Simulation summary

Calculations on a C atom (bonded to 3 H and N; one of 4 alike) of intact adsorbed Hf(NEtMe)4 on a-SiO2 with OH coverage of 4.1 nm⁻² (surface coverage 0.69 nm⁻²) with r²SCAN+rVV10 (remark: one small patch, and a learned potential made the glass; the surface is metastable, as it has a lower form; at best metastable, as a reacted form is lower) yield a shortest bond length C-H of 1.09 Å, a longest bond length C-H of 1.10 Å, a bond length C-N of 1.45 Å and a height above the adsorbate-free surface's top heavy atom of 4.1 Å.

With vdW-DF2, we obtain for SiH3(NMe2) adsorbed on bare θ-TaN(0001), ending in Ta (non-dissociative adsorption, θ = 1.12 nm⁻²) (remark: the surface is metastable, as it has a lower form; at best metastable, as a reacted form is lower in r2SCAN+rVV10) a shortest bond from adsorbate Si to surface Ta of 2.63 Å.

Calculations on CH4* on Mo(110) with r²SCAN+rVV10//rev-vdW-DF2 (remark: the same calculation in rev-vdW-DF2 missed its lab check) yield an adsorption energy (negative if bound) of -0.16 eV.

Calculations on an O atom (bonded to 1 In and 2 Ga; 3.67 Å from the defect) at an O vacancy (charge 0; the missing O was bonded to 2 Ga and 1 Zn; nearest metals Zn at 1.4 Å, Ga at 1.7 Å, Ga at 2.8 Å, Ga at 3.6 Å and In at 3.7 Å) in amorphous InGaZnO4 of low density (5.24 g/cm³) with DFT-r2SCAN (remark: such values missed their lab check; a learned potential made the glass) yield a quadrupole coupling C_Q of ¹⁷O of 4.56 MHz and a field-gradient asymmetry η of 0.47.

Calculations on the loss of one Br atom from adsorbed WOBr3 to the W(110) surface, leaving WOBr2* and Br* with harmonic transition-state theory on r²SCAN+rVV10//rev-vdW-DF2 (remark: the same calculation in rev-vdW-DF2 missed its lab check on barriers; a bond is so stretched that an adsorbate may be little more than its pieces; the barrier may be too low, as DFT didn't follow the whole path; the path may not begin at the reactant's pose; DFT didn't follow the whole path) yield a log10 of the forward rate constant in s⁻¹ (200 °C) of 11.5, a log10 of the forward rate constant in s⁻¹ (300 °C) of 11.7 and a log10 of the forward rate constant in s⁻¹ (400 °C) of 11.8.

With DFT-HSE06, we obtain for a Si dangling bond with three C back bonds near the interface of SiO2 on 4H-SiC{0001} polar faces (0.8 Å into the 4H-SiC from interface 1, the Si face, (0001), of 4H-SiC against SiO2, total charge +1, reaction: Si-H → bare Si + H in a nearby bond) (remark: one path at one site in one model; a route with other bond changes is lower; an end point may not be fully relaxed; this method missed its lab check) a reverse barrier of 0.05 eV.

With r²SCAN + T-matrix and Boltzmann transport, we obtain for Y_{In} in zinc-blende InP [F-43m, cubic] (charge state 0, 1×10²⁰ defects per cm³) (remark: this method missed its lab check) a reduction of the lattice thermal conductivity at 300 K of 57 % and an added thermal resistivity at 300 K of 21 m K/kW.

With harmonic transition-state theory on rev-vdW-DF2, we obtain for the reaction CF3C(O)CHC(CF)O* → CC(O)CHC(CF3)O* + F* on Ru(0001) (remark: this method missed its lab check on barriers) a log10 of the forward rate constant in s⁻¹ (200 °C) of 8.4, a log10 of the forward rate constant in s⁻¹ (300 °C) of 9.2, a log10 of the forward rate constant in s⁻¹ (400 °C) of 9.8 and a log10 of the backward rate constant in s⁻¹ (300 °C, per site at unit coverages) of 2.4.

With RPBE//rev-vdW-DF2, we obtain for AlH2Cl(ads) → AlHCl(ads) + H(ads) on Al-terminated Al3Ti(110) (remark: this method puts whole depositions too far uphill) a reaction energy (each species adsorbed separately) of 0.10 eV.

With HSE06 (relaxed in HSE06), we obtain for oxygen vacancy in 1:3:2 amorphous In-Ga-Zn oxide (In:Ga:Zn cation ratio) (remark: a learned potential made the glass; not checked against measurements) a standard deviation over samples of the long-range migration barrier from the deepest site (charge +2) of 0.20 eV.

With RPBE on rescaled r²SCAN geometries, we obtain for an isolated [110] wire in vacuum, 0.8 nm in diameter, of PtAl [P2_13, cubic] (24-atom Al12Pt12 repeat unit) (remark: this method missed its lab check on elements' work functions) a work function of 4.54 eV.

With r²SCAN+rVV10//rev-vdW-DF2, we obtain for the reaction cyclo[CH2CH2CH2CHCH]* → cyclo[CH2CH2CHCHCH]* + H* on Al-terminated RuAl(100) (remark: not checked against measurements) a reaction energy (each species adsorbed separately) of 0.28 eV.

With ωB97X-D3(BJ), we obtain for gaseous MoHBr3 a dipole moment of 0.32 D.

With DFT-HSE06, we obtain for the polar Pca2₁ phase of ZrO2 with 3.12 cat.% Ba and 6.25 cat.% Nb (0 GPa, Zr29Nb2BaO64 quasirandom supercell, single configuration) a mean static permittivity (at fixed strain) of 27.7, a static permittivity along the long axis a (at fixed strain) of 22.8, a static permittivity along b (at fixed strain) of 30.8 and a static permittivity along the polar axis c (at fixed strain) of 29.5.

With HSE06-D3(BJ)//r²SCAN+rVV10, we obtain for a neutral Zn atom on Ga's site in clean GaP(001)-2×4 with mixed dimers (2.36 nm² cell) (remark: r2SCAN+rVV10 missed its lab check; its electronic state is in doubt) a segregation energy from the sixth atomic layer to the top atomic layer (negative if favourable) of -0.03 eV, a segregation energy from the sixth atomic layer to the second atomic layer (a fourfold site next to one cation) (negative if favourable) of -0.20 eV, a segregation energy from the sixth atomic layer to the second atomic layer (a fourfold site next to two cations) (negative if favourable) of -0.30 eV, a segregation energy from the sixth atomic layer to the second atomic layer (a threefold site next to one cation) (negative if favourable) of -0.57 eV and a segregation energy from the sixth atomic layer to the fourth atomic layer (negative if favourable) of -0.33 eV.

Calculations on a pair of neutral Mn and Rb atoms in vacuum (lowest of the calculated electronic states) with scalar-relativistic r²SCAN yield a highest occupied orbital energy (3.25 Å apart) of -2.49 eV and a highest occupied orbital energy (3.5 Å apart) of -2.52 eV.

Calculations on (001)-oriented o-ZrO2 (Pca2_1) between two shorted LaNiO3(001) electrodes terminated by LaO planes (8 cation planes thick, cubic perovskite LaNiO3 strained to fit the film, abrupt single-domain model, polarization counted from cubic fluorite) with r²SCAN+rVV10 (remark: this method missed its lab check; the electrode is strained by up to 5.7%; an electrode reconstructed; includes any change in the interface's bonding) yield a change in the electron barrier on polarization switching (pointing away from the electrode minus toward it) of 0.31 eV, a change in the electron barrier on polarization switching (pointing away from the electrode minus toward it, scaled to a thick film) of 0.34 eV and an effective screening length of 0.028 Å.

With r²SCAN+rVV10, we obtain for Zr(NMe2)4 adsorbed on bare TiN(100) (non-dissociative adsorption, θ = 0.86 nm⁻²) a net Bader charge on the adsorbate of -0.29 e and a work function change on adsorption of -0.34 eV.

With DFT-r2SCAN, we obtain for an In atom (bonded to 5 O at 2.05 to 2.21 Å) in a-InGaZnO (In:Ga:Zn = 1:2:1) (undefected host, quenched structure no. 4) (remark: such values missed their lab check, which had only other elements; a learned potential made the glass) a quadrupole coupling C_Q of ¹¹⁵In of 331 MHz and a field-gradient asymmetry η of 0.53.

Calculations on one H2 molecule in amorphous Ga2O3 (at one cell's bottleneck, in a ring of 4 Ga and 4 O atoms, centred 1.56 Å from the nearest atom of the undisturbed glass, closest contact H to O 1.94 Å) with rev-vdW-DF2 on r²SCAN+rVV10 geometries (remark: not checked against measurements; a learned potential made the glass; for the intact gas, which may also react with the glass) yield a barrier to permeation (highest point of the easiest path through the glass, relative to the free gas) of 1.83 eV and a barrier to diffusion (highest point of the easiest path through the glass, relative to the lowest site) of 1.70 eV.

With ωB97X-D3(BJ), we obtain for gaseous Te(vinyl)2⁺ (doublet, cation of: divinyltellurium) a zero-point energy of 2.303 eV.

With DFT-r2SCAN, we obtain for a Ga atom (bonded to 5 O; to 4 O without the defect; 3.28 Å from the defect) at an O vacancy holding one H (charge -1; as H on metal; the missing O was bonded to 2 In and 1 Zn; nearest metals In at 1.7 Å, In at 2.1 Å, Zn at 2.1 Å, In at 3.4 Å and In at 3.5 Å) in a-InGaZnO (In:Ga:Zn = 4:2:3) (remark: not checked against measurements; a learned potential made the glass; metals trap two of the electrons, and in HSE06 such forms are almost never as stable as charge +1; without the cell's charged background, about 0.2 eV higher per unit of positive charge; with the core hole its sign may differ) an initial-state Ga 1s binding-energy shift (relative to its element's mean in the defect-free film) of -0.11 eV and an initial-state Ga 1s binding-energy shift (relative to the same atom without the defect) of -0.15 eV.

Calculations on the gas-phase dissociative electron attachment e⁻ + SiF3(SMe) → SiF2(SMe) + F⁻ with B2GP-PLYP-D3(BJ)//ωB97X-D3(BJ) (remark: not checked against measurements) yield a thermochemical threshold energy at 0 K of 3.44 eV.

Calculations on N on C's site next to a vacancy of C in 3C-SiC [F-43m] (3C polytype, charge 0, spin 1/2, about Cs symmetry, nucleus: N with 3 Si at 1.79 to 1.80 Å, part of the defect, 3.63 Å from the atom with the most spin) with DFT-HSE06 yield a principal ¹⁴N hyperfine value (smallest in size) of -2.50 MHz, a principal ¹⁴N hyperfine value (middle in size) of -2.55 MHz, a principal ¹⁴N hyperfine value (largest in size) of -3.12 MHz and a core-polarization part of the isotropic ¹⁴N hyperfine coupling of 0.25 MHz.